Task: estimate the HSE06 result for Si substituting for C close to the interface of SiO2 with the polar 4H-SiC surfaces (6.4 Å into the 4H-SiC from interface 1, the Si face, (0001), of 4H-SiC against SiO2, at a site bonded to 4 Si) (remark: one site in one model; shallow levels aren't counted).
Answer: equilibrium charge state for E_F = E_VBM of 4H-SiC 1 e and q(E_F = E_C), 4H-SiC 0.00 e